Computed values

cubic BaSO4 (F-43m) was studied in HSE, where its calculated band gap equals 6.14 eV.
Within HSE, orthorhombic rubidium potassium telluride RbKTe3 (Pmmn) is found to have a calculated band gap of 1.25 eV.
Within HSE, RbNaAu2O4 (Cmmm) is found to have a calculated band gap of 2.94 eV.
rhombohedral iron aluminum oxide FeAlO3 (R32) was studied in r²SCAN+U, where its calculated band gap equals 2.51 eV.
Within HSE, monoclinic TaOIBr (C2/m) is found to have a calculated band gap of 1.86 eV.
trigonal vanadium bromide VBr2 (P-3m1) was studied in HSE, where its calculated band gap equals 4.02 eV.
monoclinic ordered Ba0.5Sr0.5HgO2 (C2/m) was studied in HSE, where its calculated band gap equals 3.97 eV.
tetragonal LuTiSiH (P4/nmm) was studied in r²SCAN, where its calculated band gap equals 0.00 eV.
BaCrHO2 (P4/mmm) was studied in r²SCAN, where its calculated band gap equals 0.64 eV.
tetragonal lanthanum platinum oxide La2PtO2 (I4/mmm) was studied in HSE, where its calculated band gap equals 1.25 eV.
Within GGA-PBE, trigonal lithium lanthanum silver antimonide LiLaAg2Sb2 (P-3m1) is found to have a calculated band gap of 0.00 eV.
In experiments on CaO (Fm-3m), the band gap is 6.9 eV (direct, from optical data). Within r²SCAN0, cubic calcium oxide CaO (Pm-3m) is found to have a calculated band gap of 5.58 eV.